Simulation summary

r2SCAN+rVV10 predicts that iPrOH adsorbed on bare monoclinic ZrO2(-111) (adsorbed as the whole molecule, 0.75 per square nanometre) has a shortest bond length between an O atom of the adsorbate and an Zr atom of the surface of 2.25 Å, a shortest H-bond length, O-H···O, measured from the adsorbate's H to the acceptor O of 1.53 Å, a largest O-H bond length change, adsorbed minus free molecule of 0.072 Å and a largest C-O bond length change, adsorbed minus free molecule of 0.012 Å.
rev-vdW-DF2 predicts that H$_2$O on the bare ZrN(100) surface (adsorbed as the whole molecule, 0.73 per square nanometre) (remark: the program warned about an electronic state) has a shortest bond length between an O atom of the adsorbate and an Zr atom of the surface of 2.43 Å.